crystal & symmetry & system & theory & net spin moment of the cell [μB] & largest spin moment on one atom [μB] \\
\hline
ordered Mg0.375Cd0.625Te & Pm & Vac_Mg^{×} center (site 3 of 3), 32-atom cell & r2SCAN+D3(BJ)-ATM & 2 & 0.381 \\